Formula, Space group, System, Theory, Remark, Result
CaCd2, P63/mmc, "(10-10) surface, 15.4 Å film", r2SCAN+SOC, -, DOS within ~0.2 eV of E_F 0.509 states/eV per atom
Ba-Ga-Sn compound Ba5Ga5Sn, P-6m2, "substitutional As impurity at the Sn site (AsSn), 1 of 4 replaced", PET-OMAD-S (machine-learned potential), -, ΔE_sub -0.7 eV
ZrGeO4, I41/amd, -, PBEsol, -, ΔE_f -2.6 eV atom⁻¹
Ir-Pt-Ni-Al compound IrPtNi3Al5, P4mm, "(110) facet, t_film = 8.2 Å", HSEsol, -, work function φ 4.9 eV
Ta-Nb-Co compound TaNbCo, Fmmm, "(110) facet, t_film = 6.4 Å", r2SCAN, -, work function φ 4.2 eV
AlRbC2O6, R-3, "neutral Al vacancy (VAl), 40-atom host supercell", r2SCAN, -, average outward movement of the atoms coordinating the defect site 0.205 Å; maximum atomic displacement in the host lattice 0.430 Å
sodium gold bromide NaAuBr2, R-3m, -, vdW-DF2, doubtful, hole effective mass (harmonic mean over directions) 1.600 m0
Li4Ba4BiSb3, I4mm, -, vdW-DF2, doubtful: it includes the strain energy of another functional's geometry, energy relative to the composition-weighted average of LiBaBi and LiBaSb in their P4/nmm forms 1.099 meV atom⁻¹
vanadium palladium carbide V2Pd2C, R-3m, -, r2SCAN, -, lattice constant a 2.854 Å; cell parameter along the c axis 26.27 Å; ρ_calc 8.780 g/cm³; average nearest-neighbor distance 2.265 Å; separation of the closest pair of atoms 1.997 Å
Ba-Cu-In compound BaCu2In, P63/mmc, "(10-10) facet, t_film = 3.9 Å", LDA, -, work function φ 3.6 eV
V-Mo-Cr compound V8Mo4Cr, C2/m, "(001) facet, t_film = 9.1 Å", PBEsol, -, DOS within ~0.2 eV of E_F 1.081 states/eV per atom
Li2RbSbBr6, R-3, "(10-10) facet, t_film = 7.9 Å", PBEsol, -, theoretical direct band gap 1.772 eV
rubidium selenide Rb2Se5, C2/m, -, MGGAC, -, electron band mass 0.87 m0
HfAgLiBa2S5, P-1, -, PET-OMat-S+D3(BJ) (machine-learned potential), -, Θ_D (elastic) 233.1 K
KMnF3, P21/m, "(100) surface, 8.8 Å film", PBEsol, not the ground state, largest local magnetic moment (spin contribution) 4.339 μ_B
double perovskite YSr2SbO6, -, "substitutional S impurity at the O site (SO) (site 3 of 3), 1 of 24 replaced", HISS, -, theoretical width of the largest electronic gap close to E_F 6.108 eV; theoretical ε(lowest unoccupied) − ε(highest occupied) 6.108 eV
Mg-Sc-Ag compound Mg2Sc3Ag3, C2/m, "neutral Ag vacancy (VAg) (14-fold site), 32-atom supercell, elemental reference states", PBEsol, doubtful: it relaxed to a cell whose proportions differ from the given one's by over 8%, defect formation enthalpy ΔH_f 1.5 eV
La9In3N2, P-3m1, "Sn substituting for In (site 2 of 2), 1 in 6", r2SCAN, -, lattice constant a 7.270 Å; cell parameter along the c axis 8.899 Å; average of the 12 shortest interatomic distances from the doping site 3.629 Å; relative variation of the volume per atom -0.469 %
nickel selenide Ni2Se3, R-3c, "(0001) facet, t_film = 10.4 Å", LDA, -, DOS within ~0.4 eV of E_F 0.645 states/eV per atom
CaZn11, I41/amd, "neutral Zn vacancy (site 3 of 3), 24-atom cell, Ca-rich", PBEsol, -, defect formation enthalpy ΔH_f 0.7 eV
Co-Pt-Ni compound CoPt2Ni, I4/mmm, "(100) facet, t_film = 9.4 Å", r2SCAN+rVV10, -, work function φ 5.2 eV
Eu-Ga compound EuGa4, I4/mmm, "(100) facet, t_film = 4.3 Å", r2SCAN, -, work function φ 4.1 eV
La2Au4Ag3, Fmmm, "(001) surface, 7.2 Å film", r2SCAN+SOC, doubtful, DOS within ~0.2 eV of E_F 0.473 states/eV per atom
Mg-Sc-In compound MgSc3In2, -, "film with its surfaces parallel to the (110) planes, thickness ~8 Å, Ga replacing the outermost In atoms", PBEsol, -, average nearest-neighbor distance 2.953 Å; thickness d from the bottommost to the topmost atom 5.170 Å; substituent–host nearest-neighbor distance in the film 2.927 Å